With r2SCAN-D4/SMD//B3LYP-D4, we obtain for the aqueous cleavage of the Si-O bond of Si-OH at a corner of the cage Si4O6, whose other corners bear H (a cluster model of SiO2) by H3PO4 (3 additional explicit H₂O, etchant at 1 mol L⁻¹, associative reaction path) (remark: this method missed its lab check) a ΔG‡(25 °C, largest rise from reactants or any earlier minimum) of 48.0 kJ mol⁻¹ and a log10 k (Eyring, per bond, k in s⁻¹, 25 °C, 1 M etchant) of 4.4.